Computed values

Compound & Functional & Remark & Result \\
\hline
the gas-phase reaction [LuF3]2 → 2 LuF3 & ωB97M(2)//PBE0-D3(BJ) & not checked against measurements & 298 K dissociation enthalpy 274.4 kJ mol⁻¹ \\
the gas-phase reaction [CrO2Cl2]2 → 2 CrO2Cl2 & ωB97M(2)//PBE0-D3(BJ) & not checked against measurements; the dimer is a loose pair & 298 K dissociation enthalpy 9.6 kJ mol⁻¹ \\
gas-phase reaction [GaMe2(NEtMe)]2 → 2 GaMe2(NEtMe) & r2SCAN-D4//PBE0-D3(BJ) & not checked against measurements & 298 K dissociation enthalpy 183.8 kJ mol⁻¹ \\
the gas-phase reaction [AlMe2(NEtMe)]2 → 2 AlMe2(NEtMe) & CCSD(T)//PBE0-D3(BJ) & not checked against measurements & 298 K dissociation enthalpy 231.8 kJ mol⁻¹ \\
gas-phase reaction [BaI2]2 → 2 BaI2 & PBE0-D3(BJ) & not checked against measurements & 298 K dissociation enthalpy 210.8 kJ mol⁻¹; molar reaction entropy Δ_rS_m at 298 K and 1 bar 191 J/(mol K) \\
gas-phase reaction [SrH2]2 → 2 SrH2 & CCSD(T)//PBE0-D3(BJ) & not checked against measurements & 298 K dissociation enthalpy 249.4 kJ mol⁻¹ \\
gas-phase reaction [Ti(NEtMe)4]2 → 2 Ti(NEtMe)4 & ωB97M(2)//PBE0-D3(BJ) & not checked against measurements; the dimer is a loose pair & 298 K dissociation enthalpy 31.7 kJ mol⁻¹ \\
gas-phase reaction [ZnCl(OH)]2 → 2 ZnCl(OH) & ωB97M-V//PBE0-D3(BJ) & not checked against measurements & 298 K dissociation enthalpy 170.9 kJ mol⁻¹; reaction free energy at 298 K and 1 bar 121 kJ mol⁻¹; reaction free energy at 500 K and 1 bar 86 kJ mol⁻¹; reaction free energy at 700 K and 1 bar 51 kJ mol⁻¹ \\
gas-phase reaction [Hf(NH2)4]2 → 2 Hf(NH2)4 & PBE0-D3(BJ) & not checked against measurements & 298 K dissociation enthalpy 149.6 kJ mol⁻¹; molar reaction entropy Δ_rS_m at 298 K and 1 bar 223 J/(mol K) \\
the gas-phase reaction [TaBr5]2 → 2 TaBr5 & r2SCAN-D4//PBE0-D3(BJ) & not checked against measurements & 298 K dissociation enthalpy 41.7 kJ mol⁻¹ \\
gas-phase reaction [La(iPr)3]2 → 2 La(iPr)3 & r2SCAN-D4//PBE0-D3(BJ) & not checked against measurements & 298 K dissociation enthalpy 140.5 kJ mol⁻¹ \\
gas-phase reaction [ZnMe(OMe)]2 → 2 ZnMe(OMe) & ωB97M-V//PBE0-D3(BJ) & not checked against measurements & 298 K dissociation enthalpy 154.6 kJ mol⁻¹; reaction free energy at 298 K and 1 bar 108 kJ mol⁻¹; reaction free energy at 500 K and 1 bar 73 kJ mol⁻¹; reaction free energy at 700 K and 1 bar 39 kJ mol⁻¹ \\
the gas-phase reaction [BCl2(NMe2)]2 → 2 BCl2(NMe2) & r2SCAN-D4//PBE0-D3(BJ) & not checked against measurements & 298 K dissociation enthalpy 47.6 kJ mol⁻¹ \\
gas-phase reaction [Sn(OMe)2]2 → 2 Sn(OMe)2 & PBE0-D3(BJ) & not checked against measurements & 298 K dissociation enthalpy 159.5 kJ mol⁻¹; molar reaction entropy Δ_rS_m at 298 K and 1 bar 191 J/(mol K) \\
gas-phase reaction [BH2(OEt)]2 → 2 BH2(OEt) & ωB97M-V//PBE0-D3(BJ) & not checked against measurements & 298 K dissociation enthalpy 49.7 kJ mol⁻¹; reaction free energy at 298 K and 1 bar -11 kJ mol⁻¹; reaction free energy at 500 K and 1 bar -53 kJ mol⁻¹; reaction free energy at 700 K and 1 bar -95 kJ mol⁻¹ \\
gas-phase reaction [SiH2]2 → 2 SiH2 & ωB97M-V//PBE0-D3(BJ) & not checked against measurements & 298 K dissociation enthalpy 234.8 kJ mol⁻¹; reaction free energy at 298 K and 1 bar 192 kJ mol⁻¹; reaction free energy at 500 K and 1 bar 163 kJ mol⁻¹; reaction free energy at 700 K and 1 bar 135 kJ mol⁻¹ \\
gas-phase reaction [W(NH2)5]2 → 2 W(NH2)5 & ωB97M(2)//PBE0-D3(BJ) & not checked against measurements; a ground state's spin is unsure & 298 K dissociation enthalpy 75.8 kJ mol⁻¹ \\
the gas-phase reaction W2Cl10 → 2 WCl5 & ωB97M-V//PBE0-D3(BJ) & not checked against measurements; spin-orbit coupling is treated only roughly; a ground state's spin is unsure & Δ$_{diss}$H(298 K) 71.4 kJ mol⁻¹ \\
the gas-phase reaction [Ga(iBu)3]2 → 2 Ga(iBu)3 & r2SCAN-D4//PBE0-D3(BJ) & the dimer is a loose pair & 298 K dissociation enthalpy 27.5 kJ mol⁻¹ \\
gas-phase reaction [ZnPh2]2 → 2 ZnPh2 & PBE0-D3(BJ) & not checked against measurements; the dimer is a loose pair & 298 K dissociation enthalpy 54.9 kJ mol⁻¹; molar reaction entropy Δ_rS_m at 298 K and 1 bar 183 J/(mol K) \\
gas-phase reaction [Sn(OiPr)4]2 → 2 Sn(OiPr)4 & ωB97M-V//PBE0-D3(BJ) & not checked against measurements & 298 K dissociation enthalpy 143.9 kJ mol⁻¹; reaction free energy at 298 K and 1 bar 79 kJ mol⁻¹; reaction free energy at 500 K and 1 bar 35 kJ mol⁻¹; reaction free energy at 700 K and 1 bar -8 kJ mol⁻¹ \\
gas-phase reaction [PbBr2]2 → 2 PbBr2 & r2SCAN-D4//PBE0-D3(BJ) & not checked against measurements & 298 K dissociation enthalpy 118.7 kJ mol⁻¹ \\
gas-phase reaction [AgBr]2 → 2 AgBr & CCSD(T)//PBE0-D3(BJ) & not checked against measurements & 298 K dissociation enthalpy 185.7 kJ mol⁻¹ \\
gas-phase reaction [Hf(nPr)4]2 → 2 Hf(nPr)4 & r2SCAN-D4//PBE0-D3(BJ) & not checked against measurements & 298 K dissociation enthalpy 45.0 kJ mol⁻¹ \\
the gas-phase reaction [HfI4]2 → 2 HfI4 & r2SCAN-D4//PBE0-D3(BJ) & not checked against measurements & 298 K dissociation enthalpy 2.6 kJ mol⁻¹ \\
the gas-phase reaction [YI3]2 → 2 YI3 & r2SCAN-D4//PBE0-D3(BJ) & not checked against measurements & 298 K dissociation enthalpy 186.2 kJ mol⁻¹ \\
gas-phase reaction [GaMe2F]2 → 2 GaMe2F & ωB97M(2)//PBE0-D3(BJ) & - & 298 K dissociation enthalpy 159.9 kJ mol⁻¹ \\
gas-phase reaction [GaH2(vinyl)]2 → 2 GaH2(vinyl) & ωB97M(2)//PBE0-D3(BJ) & not checked against measurements & 298 K dissociation enthalpy 87.9 kJ mol⁻¹ \\
gas-phase reaction [Ge(OH)2]2 → 2 Ge(OH)2 & CCSD(T)//PBE0-D3(BJ) & not checked against measurements & 298 K dissociation enthalpy 88.5 kJ mol⁻¹ \\
gas-phase reaction [ZnMe(OAc)]2 → 2 ZnMe(OAc) & ωB97M(2)//PBE0-D3(BJ) & not checked against measurements & 298 K dissociation enthalpy 85.7 kJ mol⁻¹ \\
gas-phase reaction Nb2F10 → 2 NbF5 & r2SCAN+rVV10//PBE0-D3(BJ) & not checked against measurements & Δ$_{diss}$H(298 K) 94.9 kJ mol⁻¹ \\
gas-phase reaction [Al(NHMe)3]2 → 2 Al(NHMe)3 & r2SCAN-D4//PBE0-D3(BJ) & not checked against measurements & 298 K dissociation enthalpy 224.6 kJ mol⁻¹ \\